Calculated properties

When cubic CTi2 is calculated with r2SCAN meta-GGA, the K_0 is 148 GPa.
We ran r2SCAN meta-GGA on Cd2HgMgS4 (I-42m) and found that its K_0 is 60 GPa.